Crystal  Symmetry  System  Functional  Remark  E_f [eV atom⁻¹]
Cu2Au4Ag4Mn  Cm  -  PBEsol  -  0.01
TaZrHfTe6  Cm  -  SevenNet-0 (machine-learned potential)  doubtful: it includes the strain energy of another functional's geometry  -0.69
PdSr2Ge2  C2/m  -  SevenNet-l3i5 (machine-learned potential)  -  -0.68
Al5InSbAs5  Pm  -  PBEsol  -  -0.32
Nb4TaSi3  I4/mcm  -  PET-OMat-S (machine-learned potential)  -  -0.63
MnAu8Cu2  C2/m  -  MACE-MPA-0 (machine-learned potential)  -  -0.05
HgTlLiTe2  C2/m  -  N12  doubtful: it includes the strain energy of another functional's geometry  -0.36
Al3AuSc2  P6_3/mmc  -  HSE06  doubtful: it includes the strain energy of another functional's geometry  -0.65
As4Te3S3  Cm  -  PET-OMat-S+D3(BJ) (machine-learned potential)  -  -0.08
ordered Cs0.5K0.5IO3  Pm  -  SOGGA  -  -1.09
Sc8Hf2Zr  P-1  -  LDA  doubtful: it includes the strain energy of another functional's geometry  0.09
CaLaPd4Ge2  P-6m2  -  r²SCAN+SOC  doubtful: it includes the strain energy of another functional's geometry  -0.76
Au2Cu3Al2  C2/m  -  r²SCAN+SOC  doubtful: it includes the strain energy of another functional's geometry  -0.23
InAgMg2S4  Cm  -  r2SCAN  -  -1.09
ordered Hf0.8Ti0.2S0.2Se1.8  Cm  two-dimensional crystal, 1L  rVV10  -  -1.17
Ti2ZrSe6  C2/m  two-dimensional crystal, 1L  HSE06+D3(BJ)  doubtful: it includes the strain energy of another functional's geometry  -1.18
ordered Al0.625Ga0.375P0.5As0.5  Cm  -  r²SCAN+D4  -  -0.34
SnSe3  P21/m  -  HSE06  doubtful: it includes the strain energy of another functional's geometry  -0.09
PtPdIr2Ca4N4  Fmmm  -  LDA  doubtful: it includes the strain energy of another functional's geometry  -0.97
LaAuAlGa5  P4mm  -  WC  doubtful: it includes the strain energy of another functional's geometry  -0.40
Al4Pt2RhRu  P4mm  -  PET-MAD-S 1.6 (machine-learned potential)  -  -1.01
Ti4Sr4O11  Pmm2  -  SevenNet-0 (machine-learned potential)  -  -3.07
NiPdCo4Fe6  P4mm  -  AM05  doubtful: it includes the strain energy of another functional's geometry  0.01
Ga4CoSc5  P4/mmm  -  SevenNet-l3i5 (machine-learned potential)  -  -0.59
TaCo5Al4  P4/mmm  -  r2SCAN  -  -0.47
CrLiCs2Br6  P-3m1  -  r2SCAN  -  -1.77
Sr2AgCuBiAs  Cm  -  r2SCAN  -  -0.77
Ga6La3SiGe5  R3  -  r2SCAN  -  -0.48
ordered Cs0.5Li0.5CuBr2  I222  -  r²SCAN+D4+SOC  doubtful: it includes the strain energy of another functional's geometry  -1.21
Ga4PtY  Cmcm  -  r²SCAN+SOC  doubtful: it includes the strain energy of another functional's geometry  -0.70
ordered BaIrAl3.5In0.5  P2/m  -  r2SCAN  -  -0.53
CoNi6Ru5  Immm  -  PBEsol  -  0.16